Computed values

Q: What does r²SCAN give for the (100) surface of PbSn4S5 (lead tin sulfide) (space group I4, no. 79) (18.3 Å thick film)?
A: The E_surf is -0.10 J m-2.

Task: estimate the GGA-PBEsol result for the (110) surface of FePt4Zn (space group P4/mmm) (3.9 Å film).
Answer: density of states within about 0.2 eV of the Fermi energy 0.962 states/eV per atom, spin polarization near the Fermi level -25.26 % and largest atomic spin magnetic moment 3.134 Bohr magnetons

Task: estimate the SevenNet-l3i5 (machine-learned potential) result for a neutral P-on-Ga antisite (next to 4 Sb) in In2Ga2PSb3 (space group Amm2) (32-atom cell, from the pure elements).
Answer: formation energy E_f 1.04 eV

Task: estimate the r²SCAN result for the (100) surface of Au-Cu-Zn compound AuCu2Zn (space group I-4m2, no. 119) (5.6 Å thick film).
Answer: vacuum work function 4.54 eV

Task: estimate the PBEsol+SOC result for Co_{C} in CN (space group Pnnm, no. 58) (substituted fraction x = 1/16).
Answer: net magnetic moment of the simulation cell (spin only) 1 Bohr magnetons, largest atomic spin magnetic moment 0.593 Bohr magnetons and largest single-atom μ_orb (magnitude) 0.021 Bohr magnetons

Q: What does LDA give for a neutral Ge-on-Sn antisite (next to 2 Ge and 2 Sn) in Sn3SiGe4 (space group Amm2) (32-atom cell, from the pure elements) (remark: doubtful: it includes the strain energy of another functional's geometry)?
A: The formation energy E_f is 0.02 eV.

Q: What does HSE03 give for the (100) surface of Ti4NbN4 (titanium niobium nitride) (space group I4/m, no. 87) (10.0 Å thick film)?
A: The calculated band gap Eg is 0.00 eV.

Task: estimate the GGA-PBEsol result for a (10-10) film of GdPdSb (about 8 Å thick, with Ni for the outermost Pd).
Answer: calculated band gap Eg 0.00 eV

Task: estimate the r²SCAN result for the Rh-Ni-Zn compound Rh4NiZn (space group C2/m, no. 12).
Answer: density of states within about 0.2 eV of the Fermi energy 1.382 states/eV per atom

Q: What does GGA-PBEsol give for a neutral B-on-Al antisite in Ti3AlB4 (space group Pmmm) (32-atom cell, from the pure elements)?
A: The formation energy E_f is 1.76 eV.

Task: estimate the GGA-PBEsol result for the pentamagnesium digallide(001) surface (space group C2/c, no. 15) (9.1 Å thick film).
Answer: E_surf 0.79 J m-2

Q: What does r2SCAN+D3(BJ) give for a two-dimensional crystal of NbS2H (space group R3m, no. 160) (1-layer-thick film)?
A: The E_vac − E_CBM is 4.33 eV.